A neutral Ti-on-Mo antisite (next to 2 Co, 10 Mo and 2 Ti) in TiMo6Co (C2/m) (24-atom cell) was studied in HSE06 hybrid DFT, where its density of states within about 0.4 eV of the Fermi energy equals 0.560 states/eV per atom, its spin polarization around the Fermi energy equals 12.86 %, its total spin magnetic moment of the cell equals 6.588 μB and its maximum local spin moment equals 2.121 μB.